Crystal, Symmetry, Theory, net magnetization [μ_B/atom]
orthorhombic Mn2O(PO4), No. 62, r2SCAN+U, 0.00